Computed values

NH₂(ads) on Ru(10-15) at a preadsorbed TMM coverage of 2.2 nm⁻², 1.35 nm² cell, tmm: trimethylenemethane by rev-vdW-DF2 (remark: the layer has a lower arrangement that the search missed; the search may have missed a lower arrangement of the layer) => shortest bond from adsorbate N to surface Ru 2.10 Å, N-H bond length within the adsorbate 1.02 Å